Simulation summary

At the DFT (r2SCAN) level, WCoRu<sub>3</sub> in #8 shows an average DOS within approximately ±0.2 eV of the Fermi level of 0.940 states/eV per atom. At the r²SCAN+D3(BJ) level, NbPt<sub>4</sub>Se<sub>8</sub>Te<sub>2</sub> in #156 (at 1 GPa) shows an average DOS within approximately ±0.4 eV of the Fermi level of 0.320 states/eV per atom. According to r²SCAN+D3(BJ), TiPt<sub>3</sub>S<sub>3</sub>Se<sub>5</sub> in #156 has a bulk elastic modulus of 44 GPa. According to DFT (r2SCAN), NbCu<sub>2</sub> in #227 has a density ρ of 8.904 g/cm^3, an average nearest-neighbor distance of 2.579 Å, a unit-cell parameter a of 6.898 Å and a mean bond length between the Cu site and its 6 nearest neighbours of 2.439 Å. According to r²SCAN+D4, C<sub>13</sub>H<sub>6</sub>S<sub>12</sub> in #2 has an effective mass of electrons of 2.66 m0. At the DFT (PBEsol) level, BaBi<sub>2</sub> in #11 shows an average volume per atom of 35.9 Å³ per atom. At the DFT (PBEsol) level, perovskite BiInO<sub>3</sub> in #33 (+0.8% uniaxial strain along [010]) shows an effective mass of electrons of 0.93 m0. According to DFT (r2SCAN), CrIrZn4 in C2/m (remark: not the ground state) has an average DOS within approximately ±0.4 eV of the Fermi level of 0.369 states/eV per atom, a G<sub>VRH</sub> of 76.83 GPa, a polycrystalline Young's modulus (Hill) of 195.8 GPa, a max. Γ phonon freq. (computed cell) of 257.5 cm^-1, a largest local magnetic moment (spin contribution) of 3.544 Bohr magnetons and a Poisson's ratio ν<sub>H</sub> in the Hill approximation of 0.274.